First-principles data

Formula & Space group & System & observed & Functional & Result \\
\hline
LiSrSb & Pnma, #62 & - & - & HSEsol & total magnetic moment per atom 0.00 Bohr magnetons per atom \\
copper gallium telluride & Pna2_1, #33 & - & CuGaTe2 (I-42d): cohesive energy 3.239 eV per atom (heat of atomization); CuGaTe2 (chalcopyrite, I-42d): density 5.99 g/cm³ & r²SCAN & ρ 5.90 g cm⁻³; formation energy ΔEcp relative to the most competing phases 10 meV/atom; E_coh 3.15 eV atom⁻¹ \\
Mn4NI5 & I-4 & - & - & r2SCAN+U+rVV10 & computed lowest direct bandgap 2.43 eV \\
ScAl2CrO6 & R3, #146 & - & - & r2SCAN+U & maximum magnetic moment on an individual atom 2.42 μ_B; saturation magnetisation μ_0M_s 0.00 T; energy change from FM to the most stable non-FM ordering -43 meV per magnetic atom \\
LaBiNi2O6 & Pmc2_1, #26 & - & - & r2SCAN+U & total magnetic moment per atom 0.20 Bohr magnetons per atom \\
K3Cu3P2 & R-3m & - & - & r²SCAN & formation enthalpy -0.42 eV atom⁻¹ \\
WMn & Pm-3m, #221 & - & - & PBE & maximum magnetic moment on an individual atom 0.88 μ_B; saturation magnetisation μ_0M_s 0.00 T; Fermi-level spin polarization magnitude 0.0 %; energy change from FM to the most stable non-FM ordering -20 meV per magnetic atom \\
gadolinium vanadate & I4_1/amd, #141 & element: Li & - & r²SCAN & maximum lattice strain upon complete lithium intercalation 2.1 %; V_avg for Li intercalation 1.32 V; Li intercalation capacity 96 mAh/g \\
fcc nickel & - & no spin & Ni (fcc, Fm-3m): bulk modulus 180 GPa & r²SCAN & compression modulus 232 GPa \\
yttrium oxyhydroxide & Cmc2_1, #36 & - & - & r2SCAN+rVV10 & atomic volume 12.8 A^3/atom \\
Hf2Ge2TeSe & P4/nmm, #129 & - & - & r²SCAN & formation enthalpy -0.88 eV atom⁻¹ \\
Ni3Zn & Pm-3m, #221 & - & - & PBE & maximum magnetic moment on an individual atom 0.45 μ_B; saturation magnetisation μ_0M_s 0.32 T; Fermi-level spin polarization magnitude 49 %; energy change from FM to the most stable non-FM ordering 21 meV per magnetic atom \\